Calculated properties

At the SevenNet-0 (machine-learned potential) level, Cr2Tl (space group I4/mmm) (+1.5% uniaxial strain along [001], other dimensions held) (remark: without LO-TO splitting) shows a highest optical phonon frequency at Γ of 192 cm-1.
At the vdW-DF-cx level, Sn2Si6C5Ge3 (space group P3m1) (+1.5% shear strain between [1-100] and [0001]) shows a density of electronic states g(E) within roughly 0.4 eV on either side of the Fermi level of 0.164 states/eV per atom.
According to DFT (PBEsol), Pb3HfTi2O9 (space group Cmmm) (remark: doubtful) has an orientationally averaged effective hole mass (harmonic average) of 0.455 m_0.
According to DFT (PBE), TiTaW2 (space group P-3m1) (+2% uniaxial strain along [11-20]) has a density of electronic states g(E) within roughly 0.4 eV on either side of the Fermi level of 0.998 states/eV per atom.
According to DFT (PBEsol), CaMg2Bi2 (space group P-3m1) (remark: without LO-TO splitting) has a highest optical phonon frequency at Γ of 233 cm-1.
According to PET-OMat-S (machine-learned potential), Co4Fe2AlGe (space group P4/nmm) has an elastic stiffness c44 of 122.2 GPa, a Hill-averaged Poisson ratio of 0.310, a polycrystalline longitudinal elastic wave velocity vl of 6.118 km/s, a transverse acoustic velocity vT in polycrystalline form of 3.208 km/s and an elastic-constant Debye temperature TD of 471.0 K.
At the Stillinger-Weber (force field) level, CdHgTe2 (space group P-4m2) shows an elastic stiffness c44 of 20.36 GPa, a Hill-averaged Poisson ratio of 0.323, a polycrystalline longitudinal elastic wave velocity vl of 3.059 km/s, a transverse acoustic velocity vT in polycrystalline form of 1.565 km/s and an elastic-constant Debye temperature TD of 161.3 K.
At the DFT (r2SCAN) level, ZnCdBi4O12 (space group Pm) (+1.6% biaxial strain in the (100) plane, other dimensions held) (remark: doubtful: so small a gap may close between the k-points) shows a calculated band gap Eg of 0.05 eV.